Calculated properties

Si_Mo with an adjacent S vacancy in freestanding single-layer 2H-MoS$_2$ | r²SCAN+rVV10 (remark: such values missed their lab check) | (-/2-) level relative to the valence band maximum: 2.35 eV | (-/2-) level's depth below the conduction band minimum: -0.58 eV | CTL (-1/-2) w.r.t. vacuum: -3.81 eV